{"formula": "trigonal Mn2NaRb3Br8", "sg": "P-3m1", "xc": "r²SCAN+U+rVV10", "mean spins with what they induce (Mn) [μB]": 5}